DFT results

According to WC, ZrTi2Si6 (C222) has a D(E) averaged from about 0.2 eV below to about 0.2 eV above EF of 0.432 states/eV per atom.